Computed values

We ran HSE06 on r2SCAN geometries on an O atom (bonded to 1 In, 1 Ga and 1 Zn; 2.90 Å from the defect) at an O vacancy holding one H (charge +1; as H on metal; the missing O was bonded to 2 In, 1 Ga and 1 Zn; nearest metals Ga at 1.7 Å, Zn at 2.0 Å, In at 2.6 Å, In at 2.9 Å and Ga at 3.2 Å) in a-InGaZnO4 (low density, 5.53 g/cc) (remark: such values missed their lab check; a learned potential made the glass) and found that its nuclear quadrupole coupling constant C_Q of ¹⁷O is 5.93 MHz.